SrNi2B2N [I4/mmm] | PBEsol | single-crystal elastic constant C33 197.4 GPa | single-crystal elastic constant C44 87.68 GPa | unscreened plasma energy averaged over polarisation directions 4.627 eV | ab-plane unscreened plasma frequency 4.831 eV | Drude plasma energy ħω_p along the c axis 4.189 eV | ρ × λ (directional average) 9.689 10⁻¹⁶ Ω m²
orthorhombic PbGe [Pmma, no. 51] | r²SCAN | atomic volume 32 A^3/atom
Pd2CuSn4 [R-3m], +1.6% biaxial strain in the (10-10) plane, other dimensions held | MACE-MPA-0 (machine-learned potential) (remark: without LO-TO splitting) | highest-frequency Γ mode without LO–TO splitting 175 cm^-1
rhombohedral In4AlNSb4 [R3m, no. 160] | HSE06 | atomic volume 30 A^3/atom
Na2Ge2O5 [C2/m] | PBEsol | bulk modulus K 65 GPa
MgCu2SiTe4 [I-42m] | PBEsol (remark: without LO-TO splitting) | highest-frequency Γ mode without LO–TO splitting 353 cm^-1
hexagonal AgCuS [P63/mmc, no. 194] | LDA | electronic density of states near the Fermi level (within about 0.2 eV) 0.035 states/eV per atom
SnGe [R-3m] | LDA | electronic density of states near the Fermi level (within about 0.2 eV) 0.182 states/eV per atom | Fermi velocity averaged over the Fermi surface 5.369 10⁵ m/s
VCu [Pmma] | MS-B86bl (remark: doubtful: it includes the strain energy of another functional's geometry) | heat of formation 0.1 eV per atom
tetragonal BaMn2Bi2 [I4/mmm, no. 139], at 1.5 GPa | r²SCAN | dilatation ΔV/V -3.656 %
tetragonal CaFeO2 [P4/mmm, no. 123] | HSE06 (remark: without LO-TO splitting) | highest-frequency Γ mode without LO–TO splitting 577 cm^-1
monoclinic Ba2CaPb3S6 [C2/m, no. 12] | B1WC | calculated bandgap 2.5 eV
monoclinic Cs2Rb2HFBr2 [P2/m, no. 10] | r2SCAN+D3(BJ) (remark: doubtful: it includes the strain energy of another functional's geometry) | mixing enthalpy with respect to P2/m Rb4HFBr2 and P2/m Cs4HFBr2 16.20 meV/atom
cubic AgICl6 [Fm-3m, no. 225] | LDA | bulk modulus K 39 GPa
monoclinic SrSnP2O8 [C2/m, no. 12] | mBEEF | calculated lowest direct bandgap 4.796 eV
monoclinic MgCd2Zn3S6 [Cm, no. 8] | PBEsol | shear sound speed (polycrystalline) 2.413 km s⁻¹ | Debye temperature derived from elastic moduli 290.1 K